First-principles data

Calculations on the reaction AlH3(N(CH3)3)* → AlH2(N(CH3)3)* + H* on Al/Cu-terminated η2-CuAl(001) (axes b < c < a) with r²SCAN+rVV10//rev-vdW-DF2 (remark: this method puts whole depositions too far uphill) yield an energy change of the surface reaction, each species adsorbed on its own of 0.43 eV.
Calculations on a single Ni adatom at a close-packed step on vicinal Ag(100) with transition-state theory on r²SCAN+rVV10 (remark: this method missed its lab check on barriers; the adatom is metastable, as it's lower once it enters or rearranges the surface; functionals disagree on its spin) yield a hop-over (roll-over) step-descent rate per path at 25 °C of 0.0059 s⁻¹, a hop-over (roll-over) step-descent rate per path at 100 °C of 5.7 s⁻¹, a hop-over (roll-over) step-descent rate per path at 250 °C of 15000 s⁻¹ and a hop-over (roll-over) step-descent rate per path at 400 °C of 1.1e+06 s⁻¹.
With r²SCAN+rVV10, we obtain for the band of the Mo-O stretch of O bonded to Hf and Mo (mixed with the wag of NH2 bonded to two Hf; one mode per cell) at the reacting site after the step N-H* + MoO2Cl2 → N-MoO2Cl* + HCl on aminated m-HfO₂(001) (bridging NH₂: 3.8 nm⁻², bridging OH: 3.8 nm⁻²) (1.1 nm² per periodic cell) (remark: not checked against measurements; the product may have lower forms) an infrared intensity per cell for polarization perpendicular to the surface of 1.7 km/mol.
With harmonic transition-state theory on rev-vdW-DF2, we obtain for the reaction CoCp2* → Co(cyclo[CCHCHCHCH])(Cp)* + H* on Co/Si-terminated CoSi(100) precovered with 14.1 Si per nm² (slab cell with a surface area of 1.56 nm²) (remark: this method missed its lab check on clean surfaces' barriers; may be too fast, as any rise to the separated fragments isn't counted) a log10(kf/s⁻¹) at 200 °C of 7.7, a log10(kf/s⁻¹) at 300 °C of 8.5, a log10(kf/s⁻¹) at 400 °C of 9.2 and a log10 γ at 300 °C, γ = reaction probability per gas-surface collision of -0.3.
Calculations on the reaction H* + H* → H2(g) (recombinative desorption) at neighbouring atoms of two dimers in one row (Si-H and Si-H) on H-covered Ge(001)-2×1, with its top layer of Si (2.56 nm² cell) with transition-state theory on HSE06-D3(BJ)//r²SCAN+rVV10 (remark: r2SCAN+rVV10 missed its lab check on barriers) yield a log10 of k in 1/s for the activated step at a temperature of 300 °C of -6.2, a log10 of k in 1/s for the activated step at a temperature of 400 °C of -3.2 and a log10 of k in 1/s for the activated step at a temperature of 500 °C of -1.0.
Calculations on HfS2 (P-3m1) with P on 2.08% of the S sites (6.2×10²⁰ cm⁻³) (layered crystal in bulk form, neutral dopant superlattice, r2SCAN+rVV10 cell parameters of the undoped host, SOC excluded) with r²SCAN on r²SCAN+rVV10 geometries (remark: not checked against measurements; the valence band edge is ill-defined) yield a shift of the lowest minority-spin VBM-derived level upon doping of -0.248 eV, a host VBM character of the lowest VBM-derived minority-spin level of 18 %, a ΔE on doping, 2nd-lowest split VBM level (minority spin) of -0.040 eV, a spectral weight of the second-lowest minority-spin level derived from the valence-band edge of 52 %, a minority-spin shift upon doping of the 3rd-lowest valence-band-edge sublevel of 0.550 eV and a relative spectral weight of the third-lowest level of the split VB edge, minority spin of 27 %.
With r²SCAN+rVV10, we obtain for the reaction Si-H* + In(acac)3 → Si-In(acac)2* + Hacac (ligand exchange on a hydrogen-ended surface) on Si(100)-(2×1), with one H on each dimer atom (1.18 nm² cell) a ZPE contribution to the adsorption energy of the intact reactant of 0.00 eV and a ZPE contribution to ΔE_rxn (separated products relative to separated reactants) of 0.08 eV.
With one-shot HSE06 on r²SCAN+rVV10 orbitals and geometries, we obtain for a free-standing HfO₂ slab (parent phase: tetragonal P42/nmc, orientation: (101), cation layers: 6) (Ba in the cation layer nearest the surface, 1 Ba-for-Hf substitution and 1 missing O per 45 Å² cell, nothing adsorbed, axes of the 3.6 × 3.6 × 5.2 Å cell) (remark: the same calculation in r2SCAN+rVV10 missed its lab check; the doped film is only metastable; includes the doped film's leaving its phase with the dopants in the middle) a ΔE(Ba, middle → segregated site), negative if favorable of -1.729 eV per Ba.
Calculations on the reaction SiH4(g) → SiH3* + H* (dissociative adsorption) at the two atoms of one dimer (bare As and bare As) on clean AlAs(001)-c(4×4)β surface (central dimer of the block, 1.28 nm² supercell) with HSE06-D3(BJ)//r²SCAN+rVV10 (remark: its k-points omit Γ, so the gap may be too wide) yield a theoretical gap between the highest occupied and lowest unoccupied levels of the unreacted thin slab (surface states included) of 1.63 eV, a highest occupied level of the slab relative to the vacuum level before the reaction of -5.55 eV, an energy of the slab's lowest unoccupied state relative to the vacuum level before reaction of -3.92 eV and a theoretical E_gap (thin slab, incl. surface states, TS) of 1.52 eV.
With LAK on r²SCAN geometries, we obtain for a Zn atom (bonded to 4 O; 2.96 Å from the defect) at an O vacancy holding one H (charge -1; as H on metal; the missing O was bonded to 4 Zn; nearest metals Zn at 1.6 Å, Zn at 1.7 Å, Zn at 1.7 Å, Zn at 2.2 Å and Zn at 3.5 Å) in gallium zinc oxide (amorphous, 1 Ga per 5 Zn) (remark: such values missed their lab check; a learned potential made the glass; metals trap two of the electrons, and in HSE06 such forms are almost never as stable as charge +1) a ⁶⁷Zn NMR quadrupolar coupling parameter C_Q of 32.5 MHz.
Calculations on a Ga atom (bonded to 5 O at 1.85 to 2.04 Å) in amorphous In-Ga oxide (In:Ga = 3:1) (defect-free, quenched sample 5) with HSE06 on r²SCAN geometries (remark: such values missed their lab check; a learned potential made the glass) yield a C_Q (e²qQ/h) of ⁷¹Ga of -15.4 MHz.
Calculations on an O atom (bonded to 3 In and 1 Ga; 3.34 Å from the defect) at an O vacancy holding two H (charge +2; as one H on metal and a hydroxyl; the missing O was bonded to 2 Ga and 1 Zn; nearest metals Ga at 1.8 Å, Ga at 1.9 Å, Zn at 2.6 Å, Ga at 2.9 Å and Ga at 3.7 Å) in amorphous oxide with a metal composition of In:Ga:Zn = 1:4:1 with LAK on r²SCAN geometries (remark: such values missed their lab check; a learned potential made the glass) yield a ¹⁷O quadrupole coupling constant (C_Q) of -2.39 MHz.